Computed values

Q: What does DFT-r2SCAN give for Y8CP3S3 (space group R-3m)?
A: The number of 4d electrons per yttrium atom in filled states is 2.0, the number of 2p electrons per carbon atom in filled states is 3.4, the normalized first moment of the occupied C 2p projected density of states about E_F is -2.19 eV, the number of 3p electrons per phosphorus atom in filled states is 3.9, the normalized first moment of the occupied P 3p projected density of states about E_F is -3.18 eV and the number of 3p electrons per sulfur atom in filled states is 4.7.

Q: What does r2SCAN shifted to the HSE06 gap give for RhAlLa2O6 (space group Fm-3m)?
A: The threshold energy for direct absorption of 10 per micrometer is 4.70 eV, the α_direct at λ = 589 nm is 0.00 per μm and the ideal solar cell efficiency for a 0.5 μm thick absorber with direct absorption only is 0.1 %.